Calculated properties

Al2GeO5 (Pnnm); r2SCAN; Bader partial charge averaged over Al sites: 2.59 e; Bader partial charge averaged over Ge sites: 2.52 e; Bader partial charge averaged over O sites: -1.54 e